Computed values

underdense amorphous InGaZnO$_{4}$ of density 5.24 g/cm³, O atom (bonded to 2 In, 1 Ga and 1 Zn at 1.83 to 2.63 Å), defect-free, quenched sample 2
functional: HSE06 on r2SCAN geometries
remark: such values missed their lab check; a learned potential made the glass
nuclear quadrupole coupling constant C_Q of ¹⁷O: 4.35 MHz